According to PBEsol+DMFT, cubic SnNiAg (space group No. 216) has a largest lasting moment of a d shell in the paramagnet of 0.060 μB, a largest instantaneous moment of a d shell of 0.951 μB and a mass enhancement of the quasiparticles of 1.223.

At the PBEsol+DMFT level, tetragonal LiNi2Co (space group No. 123) shows a largest lasting moment of a d shell in the paramagnet of 0.910 μB, a largest instantaneous moment of a d shell of 1.617 μB and a mass enhancement of the quasiparticles of 2.284.

At the PBEsol+DMFT level, Ru2CoPt4Cu (space group P4/mmm) shows a largest lasting moment of a d shell in the paramagnet of 1.250 μB, a largest instantaneous moment of a d shell of 1.800 μB and a mass enhancement of the quasiparticles of 1.984.

At the PBEsol+DMFT level, orthorhombic SnPd2Sb (space group No. 38) shows a largest lasting moment of a d shell in the paramagnet of 0.024 μB, a largest instantaneous moment of a d shell of 0.704 μB and a mass enhancement of the quasiparticles of 1.013.

At the PBEsol+DMFT level, tetragonal PtCoCaSi2 (space group No. 119) shows a largest lasting moment of a d shell in the paramagnet of 0.413 μB, a largest instantaneous moment of a d shell of 1.408 μB and a mass enhancement of the quasiparticles of 1.537.

At the PBEsol+DMFT level, orthorhombic NiPt5Ge3 (space group No. 38) shows a largest lasting moment of a d shell in the paramagnet of 0.046 μB, a largest instantaneous moment of a d shell of 0.964 μB and a mass enhancement of the quasiparticles of 1.085.

According to PBEsol+DMFT, Pd2NiSi4 (space group C2/m) (-1.6% uniaxial strain along [100]) has a largest lasting moment of a d shell in the paramagnet of 0.000 μB, a largest instantaneous moment of a d shell of 0.970 μB and a mass enhancement of the quasiparticles of 1.040.

At the PBEsol+DMFT level, Ta3CrW2C3 (space group P3m1) shows a largest lasting moment of a d shell in the paramagnet of 0.267 μB, a largest instantaneous moment of a d shell of 1.958 μB and a mass enhancement of the quasiparticles of 1.109.

At the PBEsol+DMFT level, cubic IrCr3N (space group No. 221) shows a largest lasting moment of a d shell in the paramagnet of 0.534 μB, a largest instantaneous moment of a d shell of 2.076 μB and a mass enhancement of the quasiparticles of 1.510.

At the PBEsol+DMFT level, tetragonal Al3AuTi4 (space group No. 123) shows a largest lasting moment of a d shell in the paramagnet of 0.334 μB, a largest instantaneous moment of a d shell of 1.689 μB and a mass enhancement of the quasiparticles of 1.327.

At the PBEsol+DMFT level, tetragonal MnAu4S4 (space group No. 121) shows a largest lasting moment of a d shell in the paramagnet of 3.988 μB and a largest instantaneous moment of a d shell of 4.088 μB.

According to PBEsol+DMFT, orthorhombic V2MnB4 (space group No. 71) has a largest lasting moment of a d shell in the paramagnet of 1.278 μB and a largest instantaneous moment of a d shell of 2.211 μB.